When a (001) slab of tetragonal UMn4P2 (P42/mnm) (3.6 Å slab) is calculated with LDA, the near-Fermi-level density of states (DOS, window half-width ≈ 0.2 eV) is 1.439 states/eV per atom, the spin polarization ratio near the Fermi energy is 14.04 % and the max. atomic spin moment m<sub>s</sub> is 0.333 Bohr magnetons.
We ran mBEEF on the (010) surface of NiTi (Pnma) (4.1 Å film) and found that its near-Fermi-level density of states (DOS, window half-width ≈ 0.2 eV) is 1.033 states/eV per atom.
We ran PBEsol on the (110) surface plane of AgPd<sub>2</sub>Ca<sub>3</sub> (#123) (5.0 Å film) and found that its near-Fermi-level density of states (DOS, window half-width ≈ 0.2 eV) is 0.410 states/eV per atom.
When the (110) surface of Ti2CoCu (Fm-3m) (8.4 Å film) is calculated with r2SCAN, the near-Fermi-level density of states (DOS, window half-width ≈ 0.2 eV) is 0.878 states/eV per atom.
We ran r2SCAN+SOC on Zr<sub>2</sub>N (#141) and found that its near-Fermi-level density of states (DOS, window half-width ≈ 0.2 eV) is 0.401 states/eV per atom.
We ran TM on the (100) surface plane of PtRh<sub>2</sub>Ru (#119) (5.7 Å film) and found that its near-Fermi-level density of states (DOS, window half-width ≈ 0.2 eV) is 1.464 states/eV per atom.
We ran mBEEF on the (010) surface plane of AlAg<sub>4</sub>Au (#65) (12.5 Å film) and found that its near-Fermi-level density of states (DOS, window half-width ≈ 0.2 eV) is 0.300 states/eV per atom.
We ran HSE06 on GaIr<sub>2</sub>YCa (#44) and found that its near-Fermi-level density of states (DOS, window half-width ≈ 0.2 eV) is 0.437 states/eV per atom.